DFT results

When Cu2Y3(110) surface (No. 65) (12.7 Å film) is calculated with r2SCAN, the average nearest-neighbour interatomic distance is 2.715 Å, the film thickness measured between the outermost atomic centers is 11.25 Å and the shortest interatomic contact is 2.528 Å.